[r2SCAN] Ga4Au3Sr2Si2 (No. 65): density of states at the Fermi energy = 0.33 per eV per atom
[r2SCAN shifted to the HSE06 gap] α-KHoW (remark: 4f levels left out): photon energy at which the direct absorption coefficient reaches 1 μm⁻¹ = 5.30 eV, calculated onset–gap separation (E_onset − E_gap) = 0.15 eV, photon energy at which the direct absorption coefficient reaches 10 μm⁻¹ = 5.42 eV, α_direct at λ = 589 nm = 0.00 per μm, ideal PCE at 0.5 μm absorber thickness (direct transitions only) = 0.0 %
[r2SCAN] RhRuMnSb (No. 216): real part of the dielectric function at 633 nm = 7.2, imaginary part of the dielectric function at 633 nm = 17
[r2SCAN] IrNiCrV (No. 47): occupation n_3d per V atom = 3.9, occupied V 3d band centre relative to EF = -2.12 eV, occupation n_3d per Cr atom = 5.1, occupied Cr 3d band centre relative to EF = -2.06 eV, occupation n_3d per Ni atom = 8.8, occupied Ni 3d band centre relative to EF = -2.21 eV
[r2SCAN] C5A3 (C5A3): effective mass of electrons = 0.46 mₑ
[r2SCAN+rVV10] ReK3Cl7 (No. 8): n-type DOS effective mass = 23 mₑ, conduction-band effective DOS at 300 K = 2.8e+21 cm⁻³, energy distance to the next-lowest conduction band with the same spin orientation = 0.00 eV, mh = 28 mₑ, hole DOS mass mdh = 13 mₑ, NV (300 K) = 1.2e+21 cm⁻³
[r2SCAN+rVV10] OsAg2TlCl8 (No. 2): average net Bader charge per Tl atom = 0.80 e, average net Bader charge per Ag atom = 0.66 e, average net Bader charge per Os atom = 1.61 e, average net Bader charge per Cl atom = -0.47 e
[r2SCAN] Cu5Pd2Mn (No. 55): PDOS(EF) of manganese 3d orbitals per eV per atom of Mn = 0.20, PDOS(EF) of palladium 4d orbitals per eV per atom of Pd = 0.13, PDOS(EF) of copper 3d orbitals per eV per atom of Cu = 0.086